DFT results

At the r²SCAN+rVV10 level, SiH2(NEt2)2 adsorbed on bare β-Si3N4(0001) (molecularly adsorbed at 0.67 per nm²) (remark: not checked against measurements; partly dissociated, with a bond stretched by over 18%; the surface is metastable, as it has a lower form; at best metastable, as a reacted form is lower in r2SCAN+rVV10) shows an adsorption energy (negative if bound) of -4.69 eV.
According to r²SCAN+rVV10//rev-vdW-DF2, the elementary step Hf(NH3)F2* → Hf(NH3)F* + F* at the Hf/N-terminated (100) surface of HfN (remark: this method puts whole depositions too far uphill) has a reaction energy (each species adsorbed separately) of 0.95 eV.
At the HSE06 level, C_i near the a-SiO2/a-InGaZnO4 interface (1.4 Å into the amorphous InGaZnO4 from interface 2, bonded to 1 Ga + 2 O at charge +2, bonded to 2 O + 1 Zn at charge 0, Fermi level at the VBM of amorphous InGaZnO4, against graphite) (remark: one site in one model; includes a wider rearrangement of the stack; not checked against measurements) shows a formation energy (charge +1) of 0.50 eV.
At the r²SCAN on HSE06 geometries level, the N-N pair (N(O)–N(O)) in monoclinic ZrO2 (P2_1/c) (charge +3, spin 1/2, on the O site with 3 Zr at a mean 2.09 Å and the O site with 3 Zr at a mean 2.09 Å, about C1 symmetry, nucleus: Zr with 6 O at 2.04 to 2.26 Å and 1 N at 2.49 Å, 2.49 Å from the atom with the most spin) (remark: the isotropic part lacks core polarization; in a test radical the isotropic part was over 25% off the all-electron value) shows an axial ⁹¹Zr hyperfine coupling b (A∥ = a + 2b) of -3.07 MHz.